DFT results

PdNi4 (I4/m) by SevenNet-l3i5 (machine-learned potential) -> lowest optical phonon at the zone centre (negative if imaginary) 150.8 cm⁻¹
ZrS₂ (Fd3̄m, no. 227), (001) surface, 10.3 Å film by MACE-MPA-0+D3(BJ) (machine-learned potential) -> surface energy 0.64 J/m²
beta-TeI (C2/m, no. 12), V_Te⁰ defect (5-fold site), 24-atom cell by r²SCAN+D3(BJ) -> mean outward shift of the defect site's first shell of neighbours -0.037 Å, largest shift of a host atom 0.383 Å
Sr₂BiSbO₂S₃ (Cm, no. 8) by BLYP (remark: doubtful: it includes the strain energy of another functional's geometry) -> energy of mixing from Sr2Sb2O2S3 and Sr2Bi2O2S3 in the C2/m structure -0.253 meV/atom
Hf4Ta2NbC7 (C2/m) by PET-MAD-S 1.6 (machine-learned potential) -> bulk modulus 239 GPa
FeCo2Ni2 (I4mm), (110) surface, 3.5 Å film by HSE06 (remark: doubtful) -> work function 4.29 eV
ordered Zn₂Si₂Bi₃Sb₀.₅P₀.₅ (P1, no. 1) by LDA (remark: doubtful: it includes the strain energy of another functional's geometry) -> energy of mixing from Zn2Si2Bi3Sb and Zn2Si2Bi3P in the C2 structure 8.038 meV/atom
Ru₂Si, (010)-oriented slab, about 8 Å thick, with Pd for the outermost Ru by GGA-PBEsol -> work function 4.77 eV
Ti8C2N3 (C2/m), neutral N vacancy (site 2 of 2), 26-atom cell by r²SCAN -> density of states within about 0.4 eV of the Fermi level 0.582 states/eV per atom
Zn3Ta2O8 (C2/c), B substituting for Zn (site 2 of 2), 1 in 6 by r²SCAN -> net spin moment of the cell 1 μB, largest spin moment on one atom 0.319 μB
MgAg₂GeSe₄ (I4̄, no. 82), (100) surface, 5.9 Å film by LDA -> electron affinity 4.21 eV
ordered Hg₀.₅Zn₀.₅S₀.₅Se₀.₅ (P222₁, no. 17), (110) surface, 4.1 Å film by r²SCAN -> surface energy 0.23 J/m²
ordered CsYS₁.₅Te₀.₅ (P3m1, no. 156), (112̄0) surface, 4.1 Å film by r²SCAN -> ionization potential 4.87 eV
ordered MgS₀.₈Se₀.₂ (I4/mmm, no. 139) by GGA-PBEsol (remark: without LO-TO splitting) -> top optical phonon 349 cm⁻¹
ordered AlAs₀.₈Sb₀.₂ (Cm, no. 8), Te_As defect (site 2 of 4), 1 in 20 by PET-OMat-S (machine-learned potential) -> substitution energy 0.40 eV
Cr₂Ag₂SbS₆ (C2/m, no. 12), (010) surface, 10.7 Å film by LDA (remark: doubtful: it includes the strain energy of another functional's geometry) -> surface energy 0.65 J/m²